DFT-r2SCAN predicts that MgIrGe in P4/nmm has an average Bader volume per Mg atom of 6.2 Å3, an average Bader volume per Ir atom of 21.7 Å3 and an average Bader volume per Ge atom of 23.5 Å3.
DFT-r2SCAN predicts that BaPt2In3 in C2/m has an average Bader volume per Ba atom of 26.1 Å3, an average Bader volume per Pt atom of 27.6 Å3 and an average Bader volume per In atom of 20.9 Å3.
r2SCAN+rVV10 gives Li2AgAsSe4 in I-4 an average Bader volume per Li atom of 3.9 Å3, an average Bader volume per Ag atom of 23.6 Å3, an average Bader volume per As atom of 18.0 Å3 and an average Bader volume per Se atom of 36.3 Å3.
DFT-r2SCAN predicts that Mg4AgIn7 in C2/m has an average Bader volume per Mg atom of 8.3 Å3, an average Bader volume per Ag atom of 25.1 Å3 and an average Bader volume per In atom of 30.9 Å3.
DFT-r2SCAN predicts that MgHfPt in Pnma has an average Bader volume per Mg atom of 6.2 Å3, an average Bader volume per Hf atom of 15.4 Å3 and an average Bader volume per Pt atom of 34.9 Å3.
r2SCAN+rVV10 predicts that CsAgHfTe2Se in P2_1/m has an average Bader volume per Cs atom of 37.3 Å3, an average Bader volume per Ag atom of 21.1 Å3, an average Bader volume per Hf atom of 14.3 Å3, an average Bader volume per Te atom of 41.5 Å3 and an average Bader volume per Se atom of 31.6 Å3.
DFT-r2SCAN gives Pd2Cu2Au3 in C2/m an average Bader volume per Pd atom of 15.4 Å3, an average Bader volume per Cu atom of 11.4 Å3 and an average Bader volume per Au atom of 17.5 Å3.
DFT-r2SCAN gives Sr3AuSn3 in C2/m an average Bader volume per Sr atom of 21.5 Å3, an average Bader volume per Au atom of 32.4 Å3 and an average Bader volume per Sn atom of 40.4 Å3.
DFT-r2SCAN predicts that BaAu12Ga6 in R-3m has an average Bader volume per Ba atom of 26.4 Å3, an average Bader volume per Au atom of 21.9 Å3 and an average Bader volume per Ga atom of 13.2 Å3.
DFT-r2SCAN gives WNi2Rh in Pnma an average Bader volume per W atom of 13.3 Å3, an average Bader volume per Ni atom of 10.8 Å3 and an average Bader volume per Rh atom of 14.9 Å3.
r2SCAN+rVV10 gives C13H9N3O in Cc an average Bader volume per C atom of 10.3 Å3, an average Bader volume per H atom of 5.6 Å3, an average Bader volume per O atom of 17.2 Å3 and an average Bader volume per N atom of 16.6 Å3.
DFT-r2SCAN gives Hf2Co3Ru in P6_3/mmc an average Bader volume per Hf atom of 13.5 Å3, an average Bader volume per Co atom of 13.3 Å3 and an average Bader volume per Ru atom of 18.8 Å3.